compound & space group & functional & average Bader volume of Ni [Å3] & average Bader volume of Cu [Å3] & average Bader volume of Sn [Å3] \\
\hline
Ni$_9$CuSn$_2$ & P4/mmm & r²SCAN & 11.5 & 10.7 & 14.7 \\